Calculated properties

crystal; symmetry; functional; E(VB) − E(VB−1) [eV]
Ba2LaVO6; Fm-3m; DFT-r2SCAN; 0.00
lead yttrium silver fluoride PbYAgF6; No. 163; DFT-r2SCAN; 0.00
C30H32N6O2; No. 2; r2SCAN+rVV10; 0.09
Cs1 Po2 Sc1; No. 194; r2SCAN+rVV10; 0.00
C7H7ClCuNO; No. 14; r2SCAN+rVV10; 0.00
C6H6ClN5; P21; r2SCAN+rVV10; 0.00
Ca2LaAgSe4; P2/m; r2SCAN+rVV10; 0.05
β-PdCl2; -; r2SCAN+rVV10; 0.00
calcium thulium indium chloride CaTmInCl6; No. 163; r2SCAN+rVV10; 0.37
thallium lead indium chloride TlPb2InCl8; No. 10; r2SCAN+rVV10; 0.37
potassium samarium holmium selenide K4SmHo3Se8; No. 166; r2SCAN+rVV10; 0.00
O8 Si1 Sr1 V2; No. 147; DFT-r2SCAN; 0.18
Cl1 F3 Sb1; No. 6; r2SCAN+rVV10; 0.41
C4H18B12; No. 15; r2SCAN+rVV10; 0.00
Ca1 O8 Te1 V2; No. 12; DFT-r2SCAN; 1.47
Br6 H2 Se1; No. 15; r2SCAN+rVV10; 0.01